Cd₂BeS₂Te (space group No. 156)
functional: DFT (PBEsol)
formation energy per atom: -0.4 eV atom⁻¹

Cu₂ZnIn₂Se₄S (space group No. 8)
functional: DFT (PBEsol)
formation energy per atom: -0.5 eV atom⁻¹

Ti₂GeSi₃ (space group No. 25)
functional: DFT-LDA
formation energy per atom: -0.4 eV atom⁻¹

CdGa₄Bi₄Te (cadmium gallium bismuth telluride) (space group No. 160)
functional: HSE06 hybrid DFT
formation energy per atom: -0.1 eV atom⁻¹

SrB₂SiO₆ (space group No. 148)
functional: vdW-DF2
remark: doubtful: it includes the strain energy of another functional's geometry
formation energy per atom: -2.9 eV atom⁻¹

MgSnTe2 (space group R-3m)
functional: DFT (PBEsol)
formation energy per atom: -0.5 eV atom⁻¹

Sc-Mg-Pt-Al compound ScMgPt₂Al (space group No. 119)
functional: SevenNet-0 (machine-learned potential)
formation energy per atom: -0.9 eV atom⁻¹

GaAlAsSb (space group No. 26)
functional: PET-MAD-S 1.6+D3(BJ) (machine-learned potential)
formation energy per atom: -0.3 eV atom⁻¹

CuAl₂SbSe₂ (space group No. 119)
functional: PBEsol+D3(BJ)
remark: doubtful: it includes the strain energy of another functional's geometry
formation energy per atom: -0.3 eV atom⁻¹

LiVF₆ (lithium vanadium fluoride) (space group No. 225)
functional: PET-MAD-S 1.6 (machine-learned potential)
formation energy per atom: -3.1 eV atom⁻¹

Pd₂Si (palladium silicide) (space group No. 166)
functional: r2SCAN meta-GGA
formation energy per atom: -0.6 eV atom⁻¹
measured: Pd2Si (P-62m): formation enthalpy = -240.2 kJ/mol

Sc-Zn-In compound ScZnIn₂ (space group No. 123)
functional: r2SCAN meta-GGA
formation energy per atom: -0.4 eV atom⁻¹